Simulation summary

When C8H6I4 (P-1) (at 6 GPa) is calculated with HSE06+D3(BJ), the mean atomic volume is 12.9 Å^3/atom. We ran r²SCAN+rVV10 on TaPdTe4 (Cm) (biaxial ε∥ = -0.5%, (100) plane) and found that its mean atomic volume is 26.6 Å^3/atom. We ran PBEsol on VW (Cmmm) and found that its mean atomic volume is 14.4 Å^3/atom. When Be2Zn5S4Se3 (R3m) is calculated with r2SCAN, the mean atomic volume is 19.4 Å^3/atom. When Zr3Au2In (P4/mmm) (uniaxial strain ∥ [001]: -1%) is calculated with r²SCAN-L, the mean atomic volume is 20.5 Å^3/atom. When Sn3Cd4SeTe6 (C2/m) is calculated with PBEsol, the mean atomic volume is 27.9 Å^3/atom. When Y6WS12 (R-3) (biaxial ε∥ = -1.6%, (0001) plane) is calculated with r2SCAN, the mean atomic volume is 22.9 Å^3/atom. We ran PBEsol on Ti2TaAlIr4Co8 (Fmm2) and found that its mean atomic volume is 12.2 Å^3/atom.